DFT results

compound & symmetry & theory & result \\
\hline
Na2LiBP2 & #14 & HSE06 & calculated lowest direct bandgap 2.47 eV \\
CsLiS & P4/nmm & HSE06 & calculated lowest direct bandgap 3.45 eV \\
CaGaAlO4 & #74 & HSE06 & calculated lowest direct bandgap 5.08 eV; crystallographic density Dx 4.25 g/cm3; energy relative to competing phases 123 meV/atom \\
BeAl2S4 & #82 & HSE06 & calculated lowest direct bandgap 3.96 eV; crystallographic density Dx 2.37 g/cm3 \\
Rb2MgSiO4 & #82 & LDA & calculated lowest direct bandgap 4.13 eV \\
Sb2O3(TeO3) & P21 & HSE06 & calculated lowest direct bandgap 3.61 eV \\
LiAsTe2 & #166 & HSE06 & calculated lowest direct bandgap 1.63 eV \\
magnesium gallium sulfide (MgGa2S4) & #121 & HSE06 & calculated lowest direct bandgap 3.28 eV \\